Relaxed structures from a DFT study of P on Si's site at the C core of the 90° Shockley partial in SiC (F-43m)

They can include metastable forms and reference structures, such as a clean host or a free molecule. Learned potentials proposed many of the starting structures, and made any amorphous part.

The defect in the dipole's cell (C288PSi287, charge -1), relaxed in r2SCAN:
576
Lattice="15.0888 -15.1411 0.0158 16.9147 15.1411 -0.0209 0 0 12.3218" pbc="T T T"
C 15.714 -12.929 0.021
Si 17.46 -12.289 0.019
C 12.056 -10.422 0.019
C 17.396 -10.401 0.012
Si 13.836 -9.784 0.018
C 8.444 -7.893 0.023
C 13.822 -7.886 0.011
Si 15.605 -7.258 0.008
Si 10.24 -7.249 0.009
C 15.64 -5.366 0.005
Si 22.67 -4.806 0.011
Si 6.602 -4.7 0.016
Si 12.088 -4.718 0.003
C 22.681 -2.954 0.003
C 27.829 -2.892 0.021
C 6.528 -2.807 0.012
C 12.192 -2.825 0.001
Si 2.877 -2.198 0.02
Si 14.03 -2.197 0
C 2.627 -0.31 0.041
C 14.29 -0.313 0
Si 27.539 0.246 0.027
Si 0.819 0.318 0.017
Si 6.057 0.359 0.022
C 27.268 2.156 0.014
Si 23.533 2.734 0.024
Si 29.042 2.815 0.009
Si 12.824 2.905 -0.003
C 18.153 4.731 -0.004
C 23.55 4.665 0.024
C 12.866 4.771 0.002
Si 19.951 5.349 0
Si 25.355 5.311 0.012
Si 14.629 5.385 -0.001
C 9.34 7.247 -0.009
C 19.967 7.249 0.002
C 14.635 7.261 0.004
Si 11.101 7.871 0.013
Si 16.399 7.893 0
Si 21.757 7.881 0.008
C 11.074 9.733 0.035
C 16.363 9.778 0.001
C 21.733 9.784 0.001
Si 12.817 10.387 0.009
Si 18.127 10.41 -0.002
C 18.035 12.297 -0.005
Si 14.458 12.927 -0.003
Si 24.41 -2.301 0.108
Si 10.914 0.504 0.138
C 24.426 -0.488 0.258
Si 8.816 0.507 1.168
C 20.034 -10.368 1.532
C 16.49 -7.887 1.548
C 21.777 -7.88 1.534
Si 18.259 -7.254 1.543
Si 23.549 -7.283 1.544
C 12.963 -5.356 1.549
C 18.284 -5.372 1.542
C 23.541 -5.436 1.546
Si 20.059 -4.759 1.54
Si 9.367 -4.666 1.512
Si 14.768 -4.732 1.546
C 20.13 -2.872 1.536
C 14.873 -2.838 1.546
C 9.41 -2.736 1.452
Si 21.904 -2.291 1.543
Si 11.336 -2.152 1.527
Si 16.691 -2.205 1.535
C 22.114 -0.363 1.522
C 16.93 -0.318 1.522
Si 18.76 0.305 1.489
Si 30.186 0.302 1.542
C 3.266 2.227 1.541
C 13.646 2.223 1.537
C 18.957 2.195 1.521
C 8.451 2.321 1.467
Si 20.793 2.794 1.52
Si 4.986 2.903 1.521
Si 15.424 2.853 1.535
Si 10.201 2.952 1.523
C 26.238 4.631 1.55
C 15.494 4.74 1.538
C 20.846 4.701 1.536
C 10.221 4.8 1.535
Si 6.7 5.404 1.507
Si 11.989 5.392 1.54
Si 17.274 5.37 1.536
C 22.669 7.241 1.55
C 11.987 7.255 1.549
C 17.29 7.26 1.54
Si 13.746 7.888 1.543
Si 19.071 7.89 1.54
C 13.711 9.76 1.547
C 19.043 9.786 1.54
Si 15.459 10.407 1.541
Si 20.822 10.427 1.54
C 15.372 12.288 1.537
Si 17.11 12.933 1.535
C 16.909 14.822 1.533
C 13.059 -12.938 1.564
Si 14.817 -12.302 1.563
C 14.742 -10.409 1.556
Si 11.131 -9.823 1.562
Si 16.507 -9.775 1.552
C 11.127 -7.897 1.553
Si 12.927 -7.26 1.552
Si 7.546 -7.242 1.563
C 7.551 -5.304 1.552
Si 25.287 -4.782 1.598
C 3.83 -2.816 1.563
Si 26.973 -2.22 1.585
Si 5.613 -2.147 1.574
C 26.926 -0.434 1.558
C 5.345 -0.259 1.619
C 11.755 -0.299 1.588
Si 3.488 0.341 1.573
Si 13.498 0.331 1.555
C 24.339 2.034 1.625
Si 26.297 2.659 1.568
Si 22.656 5.313 1.561
C 25.246 -2.918 1.654
P 23.862 0.203 1.684
C 9.093 -0.278 2.894
Si 8.601 -2.106 3.024
Si 21.307 0.276 3.041
Si 27.566 0.261 3.043
Si 7.581 2.95 3.016
C 7.583 4.804 3.041
C 15.723 -12.928 3.103
Si 17.469 -12.289 3.101
C 12.062 -10.418 3.101
C 17.4 -10.403 3.092
Si 13.84 -9.782 3.095
Si 19.153 -9.761 3.083
C 8.442 -7.896 3.099
C 13.826 -7.886 3.091
C 19.133 -7.888 3.082
Si 15.608 -7.256 3.087
Si 20.897 -7.273 3.076
Si 10.235 -7.24 3.088
C 15.642 -5.366 3.085
C 20.902 -5.416 3.078
C 10.255 -5.308 3.074
Si 22.67 -4.842 3.08
Si 12.078 -4.707 3.089
Si 17.427 -4.736 3.081
Si 6.653 -4.643 3.097
C 22.678 -3.018 3.073
C 27.856 -2.901 3.116
C 12.161 -2.806 3.096
C 17.525 -2.848 3.078
C 6.649 -2.673 3.097
Si 2.871 -2.2 3.098
Si 14.019 -2.191 3.088
Si 19.314 -2.226 3.074
C 2.638 -0.308 3.098
C 14.29 -0.306 3.108
C 19.524 -0.338 3.059
C 29.413 -0.323 3.112
Si 0.836 0.319 3.089
Si 10.864 0.348 3.09
Si 16.098 0.325 3.08
C 11.015 2.24 3.058
C 16.281 2.213 3.073
C 21.642 2.154 3.094
C 27.283 2.167 3.101
C 5.827 2.351 3.073
Si 18.083 2.84 3.066
Si 29.053 2.821 3.084
Si 12.789 2.86 3.072
C 12.846 4.742 3.078
C 18.157 4.735 3.073
C 23.549 4.653 3.117
Si 25.356 5.308 3.089
Si 9.345 5.407 3.07
Si 14.618 5.37 3.077
Si 19.956 5.355 3.076
C 9.339 7.26 3.076
C 14.628 7.25 3.081
C 19.977 7.261 3.079
Si 11.104 7.871 3.089
Si 16.395 7.887 3.08
Si 21.773 7.898 3.084
C 11.085 9.728 3.107
C 16.361 9.773 3.081
C 21.764 9.824 3.079
Si 12.829 10.381 3.095
Si 18.124 10.408 3.079
C 18.032 12.295 3.076
Si 14.477 12.93 3.083
Si 24.366 -2.331 3.224
Si 6.019 0.5 3.221
Si 23.522 2.72 3.177
C 23.851 -0.523 3.694
Si 8.111 0.511 4.253
C 22.324 -0.5 4.383
Si 14.823 -12.297 4.646
C 14.744 -10.405 4.638
C 20.034 -10.363 4.632
Si 11.155 -9.784 4.638
Si 16.509 -9.773 4.632
C 11.141 -7.874 4.629
C 16.491 -7.886 4.628
C 21.78 -7.878 4.617
Si 18.261 -7.254 4.622
Si 23.549 -7.277 4.631
Si 7.545 -7.24 4.639
Si 12.935 -7.25 4.629
C 12.969 -5.352 4.624
C 18.286 -5.375 4.62
C 23.545 -5.424 4.634
C 7.55 -5.307 4.636
Si 20.061 -4.765 4.616
Si 9.364 -4.667 4.626
Si 14.772 -4.73 4.624
C 20.135 -2.891 4.611
C 3.813 -2.835 4.632
C 14.878 -2.841 4.622
C 9.402 -2.737 4.621
Si 21.913 -2.328 4.594
Si 26.975 -2.262 4.634
Si 16.689 -2.204 4.617
Si 5.579 -2.148 4.634
C 26.787 -0.374 4.586
C 16.924 -0.318 4.617
Si 13.432 0.343 4.645
Si 18.723 0.316 4.599
Si 30.226 0.314 4.629
C 3.261 2.228 4.631
C 13.633 2.225 4.617
C 18.94 2.206 4.611
C 8.442 2.322 4.551
Si 20.766 2.822 4.614
Si 26.361 2.802 4.642
Si 4.983 2.909 4.625
Si 10.196 2.906 4.596
Si 15.42 2.85 4.612
C 15.491 4.738 4.617
C 20.837 4.72 4.622
C 26.284 4.709 4.63
C 10.217 4.771 4.605
Si 22.65 5.327 4.64
Si 6.702 5.403 4.593
Si 11.983 5.381 4.619
Si 17.273 5.367 4.615
C 11.985 7.248 4.627
C 22.666 7.249 4.627
C 17.289 7.256 4.619
Si 13.748 7.877 4.624
Si 19.07 7.886 4.62
C 13.718 9.745 4.629
C 19.039 9.778 4.618
Si 15.465 10.4 4.624
Si 20.817 10.418 4.618
C 15.383 12.283 4.623
Si 17.122 12.932 4.622
C 16.945 14.824 4.627
C 13.064 -12.932 4.653
Si 25.302 -4.807 4.667
C 25.28 -2.956 4.713
Si 11.293 -2.154 4.651
C 5.172 -0.285 4.688
C 11.572 -0.268 4.694
Si 3.428 0.333 4.658
C 24.569 2.132 4.718
Si 25.028 0.254 4.907
C 7.832 -0.285 5.963
Si 21.507 0.263 6.02
Si 19.332 -2.22 6.141
Si 8.322 -2.14 6.096
C 19.621 -0.337 6.087
Si 16.084 0.325 6.148
Si 27.583 0.261 6.12
C 21.688 2.16 6.122
C 5.879 2.255 6.149
Si 18.075 2.845 6.15
Si 7.591 2.935 6.103
C 7.582 4.791 6.127
Si 9.346 5.391 6.144
C 15.724 -12.925 6.189
Si 17.468 -12.285 6.183
C 12.06 -10.413 6.182
C 17.401 -10.396 6.174
Si 13.841 -9.779 6.178
Si 19.152 -9.742 6.165
C 8.444 -7.884 6.182
C 13.825 -7.882 6.172
C 19.139 -7.869 6.163
Si 15.609 -7.254 6.168
Si 20.908 -7.253 6.158
Si 10.242 -7.243 6.169
C 15.642 -5.363 6.165
C 20.926 -5.381 6.16
C 10.271 -5.329 6.154
Si 22.701 -4.784 6.172
Si 6.603 -4.699 6.176
Si 12.088 -4.716 6.164
Si 17.43 -4.734 6.16
C 22.752 -2.902 6.167
C 27.85 -2.911 6.179
C 6.529 -2.807 6.172
C 12.191 -2.823 6.162
C 17.532 -2.845 6.155
Si 2.883 -2.199 6.185
Si 14.028 -2.196 6.161
C 2.641 -0.31 6.213
C 14.286 -0.312 6.162
C 29.385 -0.336 6.162
Si 0.842 0.321 6.195
Si 6.058 0.36 6.183
C 16.272 2.214 6.155
C 27.279 2.16 6.183
C 11.072 2.349 6.152
Si 23.551 2.751 6.206
Si 29.055 2.829 6.172
Si 12.823 2.905 6.157
C 18.151 4.735 6.158
C 23.552 4.678 6.181
C 12.866 4.771 6.161
Si 25.356 5.327 6.168
Si 14.629 5.384 6.16
Si 19.949 5.355 6.161
C 9.341 7.244 6.151
C 14.635 7.259 6.166
C 19.967 7.252 6.163
Si 11.104 7.862 6.171
Si 16.4 7.89 6.162
Si 21.758 7.882 6.166
C 11.08 9.723 6.195
C 16.366 9.774 6.165
C 21.734 9.785 6.16
Si 12.829 10.364 6.167
Si 18.13 10.408 6.162
C 18.041 12.295 6.163
Si 14.477 12.91 6.16
Si 24.526 -2.318 6.306
Si 10.914 0.504 6.299
C 25.053 -0.499 6.734
Si 8.816 0.506 7.329
C 26.586 -0.489 7.503
C 9.41 -2.734 7.613
C 22.15 -0.382 7.607
Si 18.754 0.311 7.648
C 8.451 2.32 7.628
C 13.062 -12.935 7.727
Si 14.822 -12.297 7.725
C 14.743 -10.406 7.718
C 20.035 -10.367 7.694
Si 11.134 -9.807 7.721
Si 16.509 -9.772 7.713
C 11.131 -7.887 7.713
C 16.492 -7.885 7.708
C 21.776 -7.883 7.695
Si 12.929 -7.255 7.713
Si 18.261 -7.251 7.704
Si 23.547 -7.292 7.704
Si 7.546 -7.235 7.723
C 12.964 -5.352 7.71
C 18.289 -5.37 7.7
C 23.54 -5.447 7.708
C 7.551 -5.3 7.713
Si 20.064 -4.753 7.698
Si 9.367 -4.663 7.673
Si 14.769 -4.73 7.706
C 20.141 -2.87 7.687
C 3.833 -2.818 7.726
C 14.873 -2.836 7.705
Si 21.917 -2.272 7.692
Si 26.962 -2.323 7.722
Si 11.336 -2.151 7.688
Si 16.69 -2.204 7.693
Si 5.616 -2.148 7.737
C 16.928 -0.317 7.68
Si 3.498 0.342 7.739
Si 13.497 0.331 7.718
Si 30.183 0.31 7.703
C 3.27 2.228 7.705
C 13.645 2.224 7.699
C 18.957 2.2 7.68
Si 26.275 2.721 7.719
Si 20.794 2.802 7.682
Si 4.989 2.904 7.683
Si 15.423 2.854 7.698
Si 10.201 2.95 7.684
C 15.494 4.74 7.7
C 20.846 4.708 7.697
C 26.246 4.665 7.705
C 10.221 4.798 7.696
Si 22.656 5.325 7.721
Si 6.7 5.403 7.668
Si 11.989 5.389 7.701
Si 17.274 5.37 7.699
C 22.668 7.25 7.709
C 11.987 7.251 7.712
C 17.291 7.259 7.703
Si 13.746 7.881 7.708
Si 19.072 7.89 7.703
C 13.711 9.756 7.714
C 19.044 9.784 7.704
Si 15.462 10.399 7.706
Si 20.824 10.426 7.702
C 15.373 12.282 7.703
Si 17.113 12.929 7.701
C 16.902 14.821 7.701
Si 25.29 -4.834 7.773
C 5.352 -0.259 7.783
C 11.755 -0.298 7.75
C 24.382 2.107 7.793
C 25.26 -2.997 7.851
Si 23.905 0.23 7.976
C 9.093 -0.277 9.056
Si 21.333 0.26 9.146
Si 19.151 -9.762 9.244
C 19.131 -7.89 9.243
Si 15.606 -7.258 9.248
Si 20.894 -7.275 9.237
C 15.641 -5.367 9.244
C 20.898 -5.419 9.238
C 10.257 -5.304 9.236
Si 22.665 -4.847 9.24
Si 12.079 -4.705 9.25
Si 17.426 -4.736 9.239
C 22.667 -3.025 9.224
C 17.525 -2.849 9.233
Si 14.021 -2.19 9.249
Si 19.315 -2.225 9.224
Si 8.602 -2.106 9.186
C 19.535 -0.337 9.203
C 29.282 -0.334 9.198
Si 0.835 0.321 9.249
Si 16.102 0.324 9.242
Si 27.398 0.261 9.173
C 11.015 2.24 9.22
C 16.282 2.213 9.234
C 21.655 2.152 9.24
C 27.248 2.163 9.237
C 5.828 2.35 9.235
Si 18.085 2.839 9.228
Si 29.037 2.814 9.237
Si 7.582 2.948 9.178
Si 12.789 2.86 9.234
C 12.845 4.741 9.241
C 18.159 4.734 9.236
C 7.582 4.801 9.202
Si 9.344 5.403 9.231
Si 14.617 5.369 9.241
Si 19.958 5.354 9.239
C 14.627 7.25 9.246
C 9.337 7.254 9.238
C 19.978 7.261 9.241
Si 16.395 7.886 9.243
Si 21.773 7.899 9.247
C 16.36 9.771 9.245
C 21.766 9.824 9.242
Si 18.125 10.406 9.242
C 18.031 12.293 9.238
Si 14.458 12.92 9.236
C 15.723 -12.927 9.263
Si 17.47 -12.288 9.263
C 12.053 -10.423 9.258
C 17.398 -10.403 9.253
Si 13.835 -9.785 9.256
C 8.443 -7.887 9.261
C 13.823 -7.888 9.251
Si 10.237 -7.235 9.25
Si 6.654 -4.642 9.26
C 27.835 -2.891 9.278
C 12.162 -2.805 9.257
C 6.651 -2.674 9.259
Si 2.871 -2.201 9.26
C 2.637 -0.309 9.259
C 14.293 -0.306 9.27
Si 10.864 0.348 9.252
Si 23.534 2.757 9.322
C 23.545 4.682 9.28
Si 25.355 5.323 9.251
Si 11.105 7.858 9.258
C 11.083 9.708 9.284
Si 12.82 10.372 9.261
Si 24.348 -2.34 9.387
Si 6.022 0.5 9.384
C 23.833 -0.507 9.773
Si 8.111 0.511 10.416
C 22.291 -0.519 10.513
Si 21.89 -2.343 10.746
C 8.442 2.322 10.713
C 13.045 -12.938 10.797
Si 14.811 -12.304 10.801
C 14.737 -10.411 10.797
C 20.032 -10.366 10.793
Si 11.151 -9.788 10.8
Si 16.504 -9.778 10.793
C 11.14 -7.877 10.79
C 16.486 -7.89 10.789
C 21.775 -7.883 10.778
Si 12.934 -7.252 10.79
Si 18.255 -7.259 10.783
Si 23.545 -7.281 10.792
Si 7.546 -7.241 10.803
C 12.969 -5.354 10.785
C 18.278 -5.38 10.78
C 23.533 -5.431 10.795
C 7.551 -5.307 10.799
Si 20.051 -4.772 10.776
Si 25.287 -4.807 10.835
Si 9.365 -4.668 10.788
Si 14.772 -4.731 10.784
C 20.117 -2.898 10.765
C 3.813 -2.836 10.793
C 14.881 -2.841 10.782
C 9.403 -2.737 10.783
Si 11.294 -2.154 10.813
Si 16.694 -2.205 10.777
Si 26.933 -2.25 10.817
Si 5.579 -2.149 10.796
C 26.711 -0.365 10.759
C 5.171 -0.285 10.849
C 16.936 -0.32 10.777
Si 3.427 0.332 10.817
Si 13.434 0.342 10.806
Si 18.743 0.31 10.757
Si 30.16 0.308 10.756
C 3.26 2.227 10.792
C 13.635 2.225 10.779
C 18.946 2.201 10.77
Si 15.422 2.849 10.774
Si 20.773 2.81 10.768
Si 26.342 2.798 10.806
Si 4.982 2.908 10.786
Si 10.196 2.906 10.758
C 15.492 4.737 10.779
C 20.84 4.713 10.782
C 26.281 4.707 10.788
C 10.217 4.771 10.767
Si 22.649 5.331 10.805
Si 6.7 5.4 10.753
Si 11.983 5.38 10.784
Si 17.274 5.366 10.777
C 11.985 7.245 10.795
C 17.289 7.256 10.781
C 22.666 7.252 10.793
Si 13.745 7.88 10.788
Si 19.07 7.884 10.782
C 13.711 9.753 10.793
C 19.039 9.777 10.78
Si 15.459 10.404 10.784
Si 20.817 10.417 10.78
C 15.369 12.289 10.778
Si 17.109 12.933 10.775
C 16.905 14.824 10.757
C 25.243 -2.956 10.879
C 11.574 -0.268 10.855
C 24.553 2.152 10.862
Si 24.922 0.262 11.03
C 7.831 -0.286 12.125
Si 21.543 0.242 12.177
Si 19.147 -9.748 12.326
C 19.13 -7.878 12.324
Si 20.897 -7.264 12.319
C 20.904 -5.401 12.321
C 10.271 -5.333 12.316
Si 17.427 -4.736 12.322
C 17.531 -2.848 12.317
Si 19.33 -2.223 12.303
Si 8.321 -2.14 12.258
C 19.634 -0.345 12.257
C 29.38 -0.328 12.297
Si 16.091 0.323 12.308
C 21.687 2.145 12.28
C 16.276 2.212 12.315
C 5.879 2.255 12.31
C 11.072 2.349 12.313
Si 18.079 2.84 12.309
Si 7.591 2.936 12.265
C 7.581 4.791 12.288
Si 9.346 5.394 12.306
